DFT results

Task: estimate the DFT-LDA result for zircon-type scandium arsenate.
Answer: computed lowest direct band-gap energy E$_{dir}$ 3.866 eV

Q: What does PBEsol+D3(BJ) give for the (010) surface plane of Be$_2$MgTe$_3$ (Cc) (film 18.9 angstroms in thickness)?
A: The computed lowest direct band-gap energy E$_{dir}$ is 2.082 eV.